Calculated properties

With DFT (r2SCAN), we obtain for Be4WO7 (space group F-43m) a mean Bader charge (Be) of 1.76 e, a mean Bader charge (W) of 3.25 e and a mean Bader charge (O) of -1.47 e. Calculations on RhPtSb2 (space group P-3m1) with DFT (r2SCAN) yield a mean Bader charge (Rh) of -0.45 e, a mean Bader charge (Pt) of -0.76 e and a mean Bader charge (Sb) of 0.60 e. Calculations on FeCoAlSi (space group Pmmm) with DFT (r2SCAN) yield a mean Bader charge (Fe) of -1.10 e, a mean Bader charge (Co) of -1.25 e, a mean Bader charge (Al) of 2.23 e and a mean Bader charge (Si) of 0.12 e. Calculations on SrNi2SnSb (space group P4/nmm) with DFT (r2SCAN) yield a mean Bader charge (Sr) of 1.38 e, a mean Bader charge (Ni) of -0.43 e, a mean Bader charge (Sn) of -0.05 e and a mean Bader charge (Sb) of -0.47 e. Calculations on Hf2FeIr2CuGa2 (space group P-4m2) with DFT (r2SCAN) yield a mean Bader charge (Hf) of 1.64 e, a mean Bader charge (Fe) of -0.07 e, a mean Bader charge (Ir) of -1.75 e, a mean Bader charge (Cu) of -0.24 e and a mean Bader charge (Ga) of 0.27 e. Calculations on Zr6Ga2Al (space group P-62m) with DFT (r2SCAN) yield a mean Bader charge (Zr) of 0.88 e, a mean Bader charge (Ga) of -1.78 e and a mean Bader charge (Al) of -1.74 e. Calculations on Ba2CuUO6 (space group I4/m) with r²SCAN+U yield a mean Bader charge (Ba) of 1.61 e, a mean Bader charge (Cu) of 1.23 e, a mean Bader charge (U) of 2.87 e and a mean Bader charge (O) of -1.22 e. Calculations on Zr5TaSb2 (space group I4/mcm) with DFT (r2SCAN) yield a mean Bader charge (Zr) of 0.98 e, a mean Bader charge (Ta) of -1.56 e and a mean Bader charge (Sb) of -1.68 e. With DFT (r2SCAN), we obtain for NiAuZn4 (space group C2/m) a mean Bader charge (Ni) of -0.22 e, a mean Bader charge (Au) of -0.85 e and a mean Bader charge (Zn) of 0.27 e. Calculations on Y3AgAl8 (space group R3m) with DFT (r2SCAN) yield a mean Bader charge (Y) of 1.42 e, a mean Bader charge (Ag) of -0.46 e and a mean Bader charge (Al) of -0.48 e. With DFT (r2SCAN), we obtain for ZrTa2N (space group P4/nmm) a mean Bader charge (Zr) of 1.79 e, a mean Bader charge (Ta) of 0.08 e and a mean Bader charge (N) of -1.94 e. With r²SCAN+rVV10, we obtain for C9H5NO3 (space group Pbcn) a mean Bader charge (C) of 0.48 e, a mean Bader charge (H) of 0.15 e, a mean Bader charge (O) of -1.23 e and a mean Bader charge (N) of -1.41 e. With r²SCAN+U, we obtain for BaBiCoO4 (space group P-1) a mean Bader charge (Ba) of 1.63 e, a mean Bader charge (Bi) of 1.73 e, a mean Bader charge (Co) of 1.59 e and a mean Bader charge (O) of -1.24 e. Calculations on FrAcSe2 (space group R-3m) with r²SCAN+rVV10 yield a mean Bader charge (Fr) of 0.78 e, a mean Bader charge (Ac) of 2.01 e and a mean Bader charge (Se) of -1.40 e. With DFT (r2SCAN), we obtain for Sr3Cu2TaO9 (space group P-3m1) a mean Bader charge (Sr) of 1.64 e, a mean Bader charge (Cu) of 1.46 e, a mean Bader charge (Ta) of 2.92 e and a mean Bader charge (O) of -1.19 e. Calculations on barium germanate (space group P-1) with DFT (r2SCAN) yield a mean Bader charge (Ba) of 1.64 e, a mean Bader charge (Ge) of 2.41 e and a mean Bader charge (O) of -1.35 e. With r²SCAN+rVV10, we obtain for FrCuCl6 (space group P-1) a mean Bader charge (Fr) of 0.90 e, a mean Bader charge (Cu) of 1.00 e and a mean Bader charge (Cl) of -0.32 e. With DFT (r2SCAN), we obtain for La2AgZn3Ga4 (space group P-4m2) a mean Bader charge (La) of 1.49 e, a mean Bader charge (Ag) of -0.61 e, a mean Bader charge (Zn) of -0.30 e and a mean Bader charge (Ga) of -0.37 e. Calculations on Ba2Mg3Ga2 (space group C2/m) with DFT (r2SCAN) yield a mean Bader charge (Ba) of 1.10 e, a mean Bader charge (Mg) of 1.10 e and a mean Bader charge (Ga) of -2.75 e. With DFT (r2SCAN), we obtain for V4O5(AsO4)2 (space group P1) a mean Bader charge (V) of 2.19 e, a mean Bader charge (As) of 2.86 e and a mean Bader charge (O) of -1.11 e. With DFT (r2SCAN), we obtain for Mg3TcN4 (space group Pmn2_1) a mean Bader charge (Mg) of 1.70 e, a mean Bader charge (Tc) of 1.89 e and a mean Bader charge (N) of -1.75 e. With DFT (r2SCAN), we obtain for LaPdZn6 (space group P4/mmm) a mean Bader charge (La) of 1.48 e, a mean Bader charge (Pd) of -0.80 e and a mean Bader charge (Zn) of -0.11 e. With r²SCAN+U+rVV10, we obtain for Mn5SnCl12 (space group C2/m) a mean Bader charge (Mn) of 1.45 e, a mean Bader charge (Sn) of 1.33 e and a mean Bader charge (Cl) of -0.72 e. Calculations on La4YBi5 (space group I4/m) with r²SCAN+rVV10 yield a mean Bader charge (La) of 1.55 e, a mean Bader charge (Y) of 1.72 e and a mean Bader charge (Bi) of -1.58 e. With DFT (r2SCAN), we obtain for CaYNi4Sn2 (space group P-6m2) a mean Bader charge (Ca) of 1.39 e, a mean Bader charge (Y) of 1.70 e, a mean Bader charge (Ni) of -0.67 e and a mean Bader charge (Sn) of -0.20 e. With DFT (r2SCAN), we obtain for Mo3Fe2N (space group P4_132) a mean Bader charge (Mo) of 0.61 e, a mean Bader charge (Fe) of -0.13 e and a mean Bader charge (N) of -1.55 e. With DFT (r2SCAN), we obtain for Mn6Si5 (space group Ibam) a mean Bader charge (Mn) of 0.36 e and a mean Bader charge (Si) of -0.43 e. With r²SCAN+rVV10, we obtain for K2TiAt6 (space group Fm-3m) a mean Bader charge (K) of 0.87 e, a mean Bader charge (Ti) of 1.62 e and a mean Bader charge (At) of -0.56 e. Calculations on Ag4SF2 (space group P2_1/m) with DFT (r2SCAN) yield a mean Bader charge (Ag) of 0.54 e, a mean Bader charge (S) of -0.68 e and a mean Bader charge (F) of -0.74 e. Calculations on SrCaZn (space group P4/mmm) with DFT (r2SCAN) yield a mean Bader charge (Sr) of 1.06 e, a mean Bader charge (Ca) of 0.95 e and a mean Bader charge (Zn) of -2.02 e. Calculations on Sc2RhGe2 (space group C2/m) with DFT (r2SCAN) yield a mean Bader charge (Sc) of 1.56 e, a mean Bader charge (Rh) of -1.15 e and a mean Bader charge (Ge) of -0.98 e. With DFT (r2SCAN), we obtain for SrPdCu2 (space group Pmmn) a mean Bader charge (Sr) of 1.37 e, a mean Bader charge (Pd) of -0.90 e and a mean Bader charge (Cu) of -0.24 e.